low-density a-InGaZnO4 (ρ = 5.53 g/cm³), H atom (neighbours Zn at 1.71 Å (which has 4 O), In at 1.89 Å (5 O); nearest O at 2.46 and 2.55 Å) at interstitial H (charge -1; as H on metal; nearest metals Zn at 1.7 Å, In at 1.9 Å, Zn at 2.9 Å, In at 2.9 Å and In at 3.4 Å)
functional: r²SCAN
remark: such values missed their lab check, which had only other elements; a learned potential made the glass; usually not the lowest form at this charge
²H quadrupole coupling constant C_Q: 0.044 MHz
η (EFG): 0.72

amorphous SiO2 network, reaction Si-O + H2O → Si-OH + H-O of one molecule with one Si-O bond, breaking one 1.61 Å bond, chosen for its low saddle-point energy, between an attacked Si with 4 O ligands and a leaving O linking 2 Si at an angle of 132°
functional: rev-vdW-DF2 on r2SCAN+rVV10 geometries
remark: not checked against measurements; a learned potential made the glass
initial-state energy (molecule next to the bond) referenced to the free gas and the bare glass: -0.33 eV